First-principles data

Within PET-OMat-S (machine-learned potential), Cr3W5 [#229] is found to have a volume of 14.5 Å³/atom. Ge3Se [#63] was studied in optPBE-vdW, where its density of states within about 0.2 eV of the Fermi level equals 0.494 states/eV per atom.